Simulation summary

According to HSE06 on r²SCAN geometries, an In atom (neighbours O at 2.09, 2.09, 2.14, 2.19 and 2.27 Å; nearest metal Zn at 2.90 Å; 4.08 Å from the defect) at an O vacancy holding one H (charge 0; as H on metal; the missing O was bonded to 2 In and 1 Ga; nearest metals Ga at 1.7 Å, In at 1.9 Å, Ga at 3.3 Å, In at 3.4 Å and Zn at 3.7 Å) in low-density amorphous InGaZnO4 (4.75 g/cm³) (remark: a learned potential made the glass; this form is never the stable one in HSE06) has a local s spin magnetization inside the PAW sphere of 0.008 electrons, a np↑ − np↓ within the atomic PAW sphere of 0.006 electrons and a d-orbital spin population in the atom's PAW sphere of 0.002 electrons.
According to HSE06 on r²SCAN geometries, an H atom (neighbours Ga at 1.62 Å (which has 3 O); nearest O at 2.58 and 2.60 Å) at an O vacancy holding one H (charge 0; as H on metal; the missing O was bonded to 1 In and 3 Ga; nearest metals Ga at 1.7 Å, In at 2.2 Å, Ga at 2.3 Å, Ga at 2.4 Å and Ga at 3.0 Å) in amorphous multicomponent oxide with In, Ga and Zn cations in a mole ratio of 1:3:2 (remark: a learned potential made the glass; this form is never the stable one in HSE06) has a local s spin magnetization inside the PAW sphere of 0.023 electrons.
According to LAK on r²SCAN geometries, an In atom (neighbours O at 2.04, 2.05, 2.15 and 2.15 Å; nearest metal In at 2.86 Å; 4.06 Å from the defect) at an O vacancy (charge +1; the missing O was bonded to 2 In and 2 Zn; nearest metals Zn at 2.1 Å, Zn at 2.2 Å, In at 2.3 Å, In at 2.6 Å and Zn at 3.3 Å) in amorphous In-Zn oxide (In:Zn = 1:2) (remark: a learned potential made the glass; it may ionize in a larger cell; this form is never the stable one in HSE06) has a local s spin magnetization inside the PAW sphere of 0.042 electrons, a np↑ − np↓ within the atomic PAW sphere of 0.035 electrons and a d-orbital spin population in the atom's PAW sphere of 0.011 electrons.
At the LAK on r²SCAN geometries level, an In atom (neighbours O at 2.11, 2.11, 2.11, 2.23, 2.26 and 2.30 Å; nearest metal Ga at 3.02 Å; 5.13 Å from the defect) at an O vacancy (charge +1; the missing O was bonded to 2 In and 1 Ga; nearest metals Ga at 2.0 Å, In at 2.3 Å, In at 2.7 Å, Zn at 3.6 Å and Ga at 3.8 Å) in amorphous multicomponent oxide with In, Ga and Zn cations in a mole ratio of 10:1:1 (remark: a learned potential made the glass; this form is never the stable one in HSE06) shows a local s spin magnetization inside the PAW sphere of 0.002 electrons, a np↑ − np↓ within the atomic PAW sphere of 0.002 electrons and a d-orbital spin population in the atom's PAW sphere of 0.001 electrons.
At the HSE06 on r²SCAN geometries level, an In atom (neighbours O at 2.07, 2.10, 2.14, 2.16 and 2.24 Å; nearest metal In at 3.28 Å; 3.49 Å from the defect) at an O vacancy (charge +1; the missing O was bonded to 2 In, 1 Ga and 1 Zn; nearest metals Zn at 1.9 Å, In at 2.2 Å, Ga at 2.4 Å, In at 2.6 Å and Zn at 3.1 Å) in amorphous multicomponent oxide with In, Ga and Zn cations in a mole ratio of 2:1:2 (remark: a learned potential made the glass; it may ionize in a larger cell; this form is never the stable one in HSE06) shows a local s spin magnetization inside the PAW sphere of 0.004 electrons, a np↑ − np↓ within the atomic PAW sphere of 0.000 electrons and a d-orbital spin population in the atom's PAW sphere of 0.001 electrons.
According to r²SCAN, an In atom (neighbours O at 2.07, 2.13, 2.15, 2.21, 2.27 and 2.43 Å; nearest metal Ga at 2.94 Å; 4.46 Å from the defect) at an O vacancy holding one H (charge 0; as H on metal; the missing O was bonded to 2 In and 1 Ga; nearest metals In at 2.0 Å, In at 2.1 Å, In at 3.4 Å, In at 3.5 Å and In at 3.7 Å) in a-InGaO (In:Ga = 3:1) (remark: a learned potential made the glass; this form is never the stable one in HSE06) has a local s spin magnetization inside the PAW sphere of 0.001 electrons, a np↑ − np↓ within the atomic PAW sphere of 0.000 electrons and a d-orbital spin population in the atom's PAW sphere of 0.001 electrons.
According to r²SCAN, an O atom (neighbours Ga at 1.79 Å (which has 4 O), Zn at 1.93 Å (3 O), Zn at 1.96 Å (4 O); 3.35 Å from the defect) at an O vacancy (charge +1; the missing O was bonded to 4 Zn; nearest metals Zn at 1.9 Å, Zn at 1.9 Å, Zn at 2.1 Å, Zn at 2.8 Å and Ga at 3.3 Å) in amorphous Ga-Zn oxide (Ga:Zn = 1:1) (remark: a learned potential made the glass; this form is never the stable one in HSE06) has a local s spin magnetization inside the PAW sphere of 0.005 electrons and a np↑ − np↓ within the atomic PAW sphere of 0.050 electrons.
At the HSE06 on r²SCAN geometries level, a Ga atom (neighbours O at 1.83, 1.87, 1.90 and 1.91 Å; nearest metal Ga at 2.91 Å; 1.85 Å from the defect) at an O vacancy (charge +1; the missing O was bonded to 3 Ga; nearest metals Ga at 1.7 Å, Ga at 1.9 Å, Ga at 2.1 Å, Ga at 2.8 Å and Zn at 3.1 Å) in a-GaZnO (Ga:Zn = 5:1) (remark: a learned potential made the glass; this form is never the stable one in HSE06) shows a local s spin magnetization inside the PAW sphere of 0.012 electrons, a np↑ − np↓ within the atomic PAW sphere of 0.021 electrons and a d-orbital spin population in the atom's PAW sphere of 0.014 electrons.
At the LAK on r²SCAN geometries level, an In atom (neighbours O at 2.10, 2.11, 2.12 and 2.19 Å; nearest metal In at 2.94 Å; 2.21 Å from the defect) at an O vacancy holding one H (charge 0; as H on metal; the missing O was bonded to 3 In and 1 Ga; nearest metals In at 2.0 Å, Ga at 2.1 Å, In at 2.2 Å, In at 2.3 Å and Zn at 3.2 Å) in amorphous multicomponent oxide with In, Ga and Zn cations in a mole ratio of 3:1:2 (remark: a learned potential made the glass; it may ionize in a larger cell; this form is never the stable one in HSE06) shows a local s spin magnetization inside the PAW sphere of 0.068 electrons, a np↑ − np↓ within the atomic PAW sphere of 0.062 electrons and a d-orbital spin population in the atom's PAW sphere of 0.011 electrons.
At the r²SCAN level, an In atom (neighbours O at 2.08, 2.10, 2.13, 2.15 and 2.26 Å; nearest metal Ga at 3.10 Å; 6.3 Å from the defect) at an O vacancy holding one H (charge 0; as H on metal; the missing O was bonded to 3 Ga; nearest metals Ga at 1.8 Å, Ga at 2.0 Å, Ga at 2.3 Å, In at 2.9 Å and Zn at 3.1 Å) in amorphous multicomponent oxide with In, Ga and Zn cations in a mole ratio of 1:4:1 (remark: a learned potential made the glass; the structure isn't a minimum in HSE06; this form is never the stable one in HSE06) shows a local s spin magnetization inside the PAW sphere of 0.002 electrons, a np↑ − np↓ within the atomic PAW sphere of 0.001 electrons and a d-orbital spin population in the atom's PAW sphere of 0.000 electrons.
According to r²SCAN, an In atom (neighbours O at 2.03, 2.09, 2.13 and 2.19 Å; nearest metal In at 3.05 Å; 2.3 Å from the defect) at an O vacancy (charge +1; the missing O was bonded to 2 In and 2 Zn; nearest metals Zn at 2.0 Å, In at 2.1 Å, In at 2.3 Å, Zn at 2.4 Å and In at 3.2 Å) in amorphous multicomponent oxide with In, Ga and Zn cations in a mole ratio of 1:1:2 (remark: a learned potential made the glass; this form is never the stable one in HSE06) has a local s spin magnetization inside the PAW sphere of 0.015 electrons, a np↑ − np↓ within the atomic PAW sphere of 0.007 electrons and a d-orbital spin population in the atom's PAW sphere of 0.004 electrons.
At the HSE06 on r²SCAN geometries level, an In atom (neighbours O at 2.08, 2.12, 2.13 and 2.22 Å; nearest metal Ga at 2.95 Å; 5.17 Å from the defect) at an O vacancy (charge +1; the missing O was bonded to 1 In, 1 Ga and 1 Zn; nearest metals Zn at 2.1 Å, In at 2.4 Å, Ga at 2.4 Å, Ga at 2.6 Å and Zn at 3.2 Å) in amorphous In-Ga-Zn oxide (In:Ga:Zn = 3:2:1) (remark: a learned potential made the glass; this form is never the stable one in HSE06) shows a local s spin magnetization inside the PAW sphere of 0.048 electrons, a np↑ − np↓ within the atomic PAW sphere of 0.048 electrons and a d-orbital spin population in the atom's PAW sphere of 0.016 electrons.